Computed values

- Ga₆Zn₂Ba (No. 123), Ge-on-Ga substitution (10-fold site), 1 in every 24 substituted: r2SCAN+SOC (remark: doubtful: it includes the strain energy of another functional's geometry) substitution energy E_sub 0.45 eV
- AlIn₂As₃ (No. 186), Cd-on-In substitution (site 1 of 2), 1 in every 16 substituted: r2SCAN+D3(BJ) substitution energy E_sub 0.94 eV
- IrGa4Al (I4/mcm), Si substituting for Ga, 1 in 16: SevenNet-l3i5 (machine-learned potential) substitution energy E_sub 0.26 eV
- Ni₂PdTiGe₂ (No. 99), As-on-Ge substitution (next to 4 Ni, 4 Pd and 1 Ti), 1 in every 8 substituted: DFT (LDA) (remark: doubtful: it includes the strain energy of another functional's geometry) substitution energy E_sub -0.23 eV
- CsCl-type InPd, Ca-on-In substitution, 1 in every 16 substituted: BEEF-vdW (remark: doubtful) substitution energy E_sub -0.86 eV
- InNa₃Sb₂ (No. 14), Ge-on-Sb substitution (site 3 of 4), 1 in every 16 substituted: DFT (LDA) (remark: doubtful: it includes the strain energy of another functional's geometry) substitution energy E_sub 1.09 eV
- AlIn₂N₃ (No. 146), C-on-N substitution (site 2 of 4), 1 in every 24 substituted: r2SCAN+D4 substitution energy E_sub 3.91 eV
- HfTaSnSe6 (P3m1), V substituting for Ta, 1 in 4: BEEF-vdW (remark: doubtful: it includes the strain energy of another functional's geometry) substitution energy E_sub -0.11 eV
- RbZn2BO3Br2 (R32), Hg substituting for Zn, 1 in 8: DFT (LDA) (remark: doubtful: it includes the strain energy of another functional's geometry) substitution energy E_sub 2.34 eV
- ZnMg₃Ba₂ (No. 166), In-on-Mg substitution, 1 in every 12 substituted: DFT (r2SCAN) substitution energy E_sub -1.04 eV
- AlB2-type MgB₂ (No. 191), Re-on-Mg substitution, 1 in every 24 substituted: r2SCAN+SOC (remark: doubtful: it includes the strain energy of another functional's geometry) substitution energy E_sub -0.47 eV
- IrTiP (No. 157), Te-on-P substitution (9-fold site), 1 in every 9 substituted: WC (remark: doubtful: it includes the strain energy of another functional's geometry) substitution energy E_sub 3.10 eV
- In₃Ni₂ (No. 164), Re-on-Ni substitution, 1 in every 12 substituted: hybrid DFT (HSE06) (remark: doubtful) substitution energy E_sub 2.41 eV
- AlIn₄P₄Sb (No. 119), Se-on-P substitution (next to 4 In), 1 in every 12 substituted: SG4 (remark: doubtful: it includes the strain energy of another functional's geometry) substitution energy E_sub 0.19 eV
- Si6CGe5 (C222), Ga substituting for Si (next to 1 C), 1 in 12: optB88-vdW (remark: doubtful: it includes the strain energy of another functional's geometry) substitution energy E_sub 0.07 eV
- 4Hb-TaSe2 (P63/mmc), Cl substituting for Se (site 1 of 2), 1 in 24: rev-vdW-DF2 (remark: doubtful: it includes the strain energy of another functional's geometry) substitution energy E_sub -0.69 eV